Simulation summary

We ran DFT-PBEsol on AlGaInSb<sub>3</sub> (space group P3m1, #156) (remark: doubtful) and found that its elastic constant C44 is 22.69 GPa, its Poisson's ratio (Hill average) is 0.295, its Vickers hardness (empirical estimate) is 3.488 GPa, its longitudinal speed of sound in a polycrystal is 3.910 km/s, its transverse speed of sound in a polycrystal is 2.109 km/s and its elastic Debye temperature is 223.7 K. When SiGe (space group P-3m1, #164) is calculated with DFT-PBE, the elastic constant C44 is 43.37 GPa, the Poisson's ratio (Hill average) is 0.206, the Vickers hardness (empirical estimate) is 8.141 GPa, the longitudinal speed of sound in a polycrystal is 6.185 km/s, the transverse speed of sound in a polycrystal is 3.762 km/s and the elastic Debye temperature is 441.9 K.